MACE-MPA-0 (machine-learned potential) run on Nb8Co (I4/mmm) finished: volume = 17.3 Å³/atom